Formula & System & Theory & Remark & Result \\
\hline
aqueous Ge(OH)$_3$-OSiH$_3$ + HF reaction (Ge–O cleavage, SiGe oxide cluster model) & 6 additional explicit H₂O, etchant at 1 mol L⁻¹, associative reaction path & ωB97M-V/SMD//B3LYP-D4 & this method missed its lab check & Gibbs energy of the reactant complex relative to the separated reactants (25 °C) 20.2 kJ/mol; Gibbs energy of the first transition state relative to the separated reactants (Ge-F forms, 25 °C) 36.8 kJ/mol; Gibbs energy of the first intermediate relative to the separated reactants (adduct, 25 °C) 13.9 kJ/mol; Gibbs energy of the second transition state relative to the separated reactants (2 H transfers, 25 °C) 25.8 kJ/mol; Gibbs energy of the second intermediate relative to the separated reactants (adduct, 25 °C) 19.5 kJ/mol; Gibbs energy of the third transition state relative to the separated reactants (Ge-O breaks, 25 °C) 28.5 kJ/mol \\
H$_2$F$_3$⁻-mediated Si–O bond scission in the SiO$_2$ model cluster Si(OSiH$_3$)$_2$(OH)-OH in water & 3 additional explicit H₂O, etchant at 1 mol L⁻¹, associative reaction path & PBE0-D3(BJ)/SMD//B3LYP-D4 & this method missed its lab check & Gibbs energy of the reactant complex relative to the separated reactants (25 °C) 10.5 kJ/mol; Gibbs energy of the first transition state relative to the separated reactants (Si-F forms and H transfer, 25 °C) 56.5 kJ/mol; Gibbs energy of the intermediate relative to the separated reactants (adduct, 25 °C) 29.4 kJ/mol; Gibbs energy of the second transition state relative to the separated reactants (Si-O breaks, 25 °C) 37.8 kJ/mol; Gibbs energy of the product complex relative to the separated reactants (25 °C) 8.7 kJ/mol \\
aqueous oxidation of the Si-B bond of SiH2(OH)-BH3⁻ (a cluster model of boron-doped silicon) by H2SO5 & stepwise oxidation mechanism, with 3 additional explicit waters, etchant as a preformed complex at 1 M & LC-ωPBE-D3(BJ)/SMD//B3LYP-D4 & this method missed its lab check & Gibbs energy of the reactant complex relative to the separated reactants (25 °C) 8.9 kJ/mol; Gibbs energy of the first transition state relative to the separated reactants (H transfer, 25 °C) 65.5 kJ/mol; Gibbs energy of the first intermediate relative to the separated reactants (with the bond whole, 25 °C) -13.6 kJ/mol; Gibbs energy of the second transition state relative to the separated reactants (Si-O forms and H transfer, 25 °C) -2.4 kJ/mol; Gibbs energy of the second intermediate relative to the separated reactants (adduct, 25 °C) -3.4 kJ/mol; Gibbs energy of the third intermediate relative to the separated reactants (adduct, 25 °C) -2.5 kJ/mol \\
the aqueous cleavage of the Ti-O bond of TiF3-OTi(OH)3 (a cluster model of TiO2) by H3PO4 & 3 further explicit waters, etchant at 1 mol/L, a path on which the metal first binds the new group & PBE0-D3(BJ)/SMD//B3LYP-D4 & this method missed its lab check; includes the metal's uptake of water; the metal may hold too few waters; forms with a further bridge, which can be much lower, were left out & Gibbs energy of the reactant complex relative to the separated reactants (25 °C) -29.5 kJ/mol; Gibbs energy of the first transition state relative to the separated reactants (Ti-O forms, 25 °C) -4.6 kJ/mol; Gibbs energy of the first intermediate relative to the separated reactants (with the bond whole and a new group other than water on the metal, 25 °C) -42.5 kJ/mol; Gibbs energy of the second transition state relative to the separated reactants (H transfer, 25 °C) -22.9 kJ/mol; Gibbs energy of the second intermediate relative to the separated reactants (with the bond whole and a new group other than water on the metal, 25 °C) -34.6 kJ/mol; Gibbs energy of the third transition state relative to the separated reactants (Ti-O breaks, 25 °C) 4.3 kJ/mol \\
the aqueous oxidation of the Si-H bond of Si(OSiH3)3-H (a cluster model of silicon's native oxide) by Cl2 & 3 further explicit waters, etchant at 1 mol/L, one-step oxidation & ωB97M-V/SMD//B3LYP-D4 & this method missed its lab check & Gibbs energy of the reactant complex relative to the separated reactants (25 °C) 39.9 kJ/mol; Gibbs energy of the transition state relative to the separated reactants (Si-O forms, H-Cl forms, Si-H breaks, Cl-Cl breaks and H transfer, 25 °C) 51.7 kJ/mol; Gibbs energy of the product complex relative to the separated reactants (25 °C) -296.0 kJ/mol \\
rupture of the Ti–N linkage of Ti(OH)$_3$-NHTi(OH)$_3$, a molecular model of the oxidised titanium nitride surface, by the Cl⁻ anion in aqueous medium & microsolvated by 3 extra waters, 1 mol/L etchant, metal binds the entering ligand first & r2SCAN-D4/SMD//B3LYP-D4 & this method missed its lab check; includes the metal's uptake of water; the metal may hold too few waters; forms with a further bridge, which can be much lower, were left out & Gibbs energy of the reactant complex relative to the separated reactants (25 °C) -25.8 kJ/mol; Gibbs energy of the first transition state relative to the separated reactants (Ti-Cl forms, 25 °C) -12.7 kJ/mol; Gibbs energy of the intermediate relative to the separated reactants (with the bond whole and a new group other than water on the metal, 25 °C) -26.0 kJ/mol; Gibbs energy of the second transition state relative to the separated reactants (Ti-N breaks, 25 °C) -4.0 kJ/mol; Gibbs energy of the product complex relative to the separated reactants (25 °C) -80.8 kJ/mol \\
the aqueous cleavage of the Si-O bond of SiF3-OAl(OH)2(H2O) (a cluster model of a silicate of Al) by HF with H3O⁺ & 3 further explicit waters, etchant at 1 mol/L, its parts already together, associative path & ωB97M-V/C-PCM//B3LYP-D4 & this method missed its lab check; includes the metal's uptake of water; the metal may hold too few waters; forms with a further bridge, which can be much lower, were left out & Gibbs energy of the reactant complex relative to the separated reactants (25 °C) -79.1 kJ/mol; Gibbs energy of the first transition state relative to the separated reactants (Si-F forms, 25 °C) -54.6 kJ/mol; Gibbs energy of the first intermediate relative to the separated reactants (adduct, 25 °C) -73.7 kJ/mol; Gibbs energy of the second transition state relative to the separated reactants (2 H transfers, 25 °C) -36.6 kJ/mol; Gibbs energy of the second intermediate relative to the separated reactants (adduct, 25 °C) -50.1 kJ/mol; Gibbs energy of the third transition state relative to the separated reactants (Si-O forms, 25 °C) -42.7 kJ/mol \\
H$_3$PO$_4$ attack on a Hf(OH)F$_2$-OHf(OH)$_3$ cluster representing HfO$_2$ with Hf–O bond rupture in aqueous medium & microsolvated by 3 extra waters, 1 mol/L etchant, metal binds the entering ligand first & PBE0-D3(BJ)/SMD//B3LYP-D4 & this method missed its lab check; includes the metal's uptake of water; the metal may hold too few waters; forms with a further bridge, which can be much lower, were left out & Gibbs energy of the reactant complex relative to the separated reactants (25 °C) -100.6 kJ/mol; Gibbs energy of the first transition state relative to the separated reactants (Hf-O forms, 25 °C) -82.8 kJ/mol; Gibbs energy of the first intermediate relative to the separated reactants (with the bond whole and a new group other than water on the metal, 25 °C) -136.0 kJ/mol; Gibbs energy of the second intermediate relative to the separated reactants (with the bond whole and a new group other than water on the metal, 25 °C) -96.3 kJ/mol; Gibbs energy of the product complex relative to the separated reactants (25 °C) -116.6 kJ/mol \\